First-principles data

r²SCAN gives a neutral zinc vacancy (V_Zn) in CaPt2ZnSi (P4/nmm) (30-atom cell, from the pure elements) a formation energy of 1.4 eV.

BEEF-vdW gives neutral carbon in an interstitial position (C_i) in ordered MgRh2Sn0.5Ge0.5 (P4/mmm) (32-atom cell, from the pure elements) (remark: doubtful: it includes the strain energy of another functional's geometry) a formation energy of 3.5 eV.

r²SCAN predicts that a neutral Al interstitial in Ga6Al2NP7 (Cm) (48-atom cell, from the pure elements) has a formation energy of 4.0 eV.

HSE predicts that a neutral Ir vacancy in ZrIrGa5 (P4/mmm) (28-atom cell, from the pure elements) (remark: doubtful: it includes the strain energy of another functional's geometry) has a formation energy of 2.3 eV.

SCAN+rVV10 predicts that a neutral scandium vacancy (V_Sc) (10-fold site) in Sc3Si5 (P1) (32-atom cell, Si-rich) (remark: doubtful: it includes the strain energy of another functional's geometry) has a formation energy of 2.1 eV.

DFT-LDA predicts that a neutral aluminum vacancy (V_Al) (site 3 of 5) in ordered Ga0.5Al2.5N2P (Cm) (24-atom cell, from the pure elements) (remark: doubtful: it includes the strain energy of another functional's geometry) has a formation energy of 4.6 eV.

r²SCAN predicts that neutral interstitial selenium (Se_i) in Ca8N4Se (I-4m2) (26-atom cell, from the pure elements) has a formation energy of -3.8 eV.

SOGGA11 predicts that neutral hydrogen in an interstitial position (H_i) in YRhGe (Pnma) (24-atom cell, from the pure elements) (remark: doubtful: it includes the strain energy of another functional's geometry) has a formation energy of 0.1 eV.

SCAN+rVV10 gives a neutral barium vacancy (V_Ba) (7-fold site) in Ba2CdSb2 (Cmc21) (30-atom cell, from the pure elements) (remark: doubtful: it includes the strain energy of another functional's geometry) a formation energy of 4.4 eV.

HSE predicts that a neutral germanium antisite on the palladium site (Ge_Pd) (4-fold site) in CaPd2GeSi (P4/nmm) (40-atom cell, from the pure elements) (remark: doubtful: it includes the strain energy of another functional's geometry) has a formation energy of 1.1 eV.

HSE predicts that a neutral Pd vacancy (site 2 of 2) in Pd6InSb (P4/mmm) (32-atom cell, from the pure elements) (remark: doubtful: it includes the strain energy of another functional's geometry) has a formation energy of 1.4 eV.

r2SCAN+SOC predicts that a neutral Ge-on-Rh antisite in CaRhGe2 (C2/m) (32-atom cell, from the pure elements) (remark: doubtful: it includes the strain energy of another functional's geometry) has a formation energy of 1.1 eV.

PET-OMAD-S (machine-learned potential) predicts that a neutral germanium vacancy (V_Ge) (site 2 of 6) in SnSi6CGe6 (P1) (28-atom cell, from the pure elements) (remark: doubtful: this method may have relaxed the cell to another structure than the given one) has a formation energy of 2.4 eV.

r²SCAN gives a neutral barium vacancy (V_Ba) in Ba4SrAu2O8 (I4/mmm) (60-atom cell, from the pure elements) a formation energy of 5.7 eV.

MACE-MPA-0 (machine-learned potential) gives a neutral Ti vacancy in orthorhombic TiNiSi (Pnma) (24-atom cell, from the pure elements) a formation energy of 3.3 eV.

r2SCAN+SOC gives a neutral hafnium vacancy (V_Hf) in Hf2Zr5C7 (R-3m) (42-atom cell, from the pure elements) (remark: doubtful: it includes the strain energy of another functional's geometry) a formation energy of 9.9 eV.

MS-B86bl predicts that neutral interstitial scandium (Sc_i) in Mg2Sc6N (Fm-3m) (36-atom cell, from the pure elements) (remark: doubtful: it includes the strain energy of another functional's geometry) has a formation energy of 3.6 eV.

SevenNet-0 (machine-learned potential) predicts that a neutral hafnium vacancy (V_Hf) in HfTiFeIr (F-43m) (32-atom cell, from the pure elements) has a formation energy of 2.7 eV.

r2SCAN+SOC predicts that a neutral silver vacancy (V_Ag) in AuAg2In (I4/mmm) (36-atom cell, from the pure elements) (remark: doubtful: it includes the strain energy of another functional's geometry) has a formation energy of 0.4 eV.

r²SCAN gives neutral interstitial gallium (Ga_i) in GaAl4B3P8 (Cm) (32-atom cell, from the pure elements) a formation energy of 3.3 eV.

PET-MAD-S 1.6 (machine-learned potential) predicts that neutral lithium in an interstitial position (Li_i) in ordered InP0.125As0.75Sb0.125 (Fmm2) (32-atom cell, from the pure elements) has a formation energy of -1.0 eV.

rev-vdW-DF2 gives a neutral molybdenum vacancy (V_Mo) (site 2 of 3) in TaMo3SSe7 (P3m1) (36-atom cell, from the pure elements) a formation energy of 5.3 eV.

vdW-DF-cx predicts that a neutral cadmium antisite on the tellurium site (Cd_Te) (next to 4 Hg) in ordered Cd0.2Hg0.8Te (I-4) (30-atom cell, from the pure elements) (remark: doubtful: it includes the strain energy of another functional's geometry) has a formation energy of 2.5 eV.

PET-OMat-S (machine-learned potential) gives a neutral Al vacancy in Sc4AgCu2Al (R-3m) (32-atom cell, from the pure elements) a formation energy of 1.7 eV.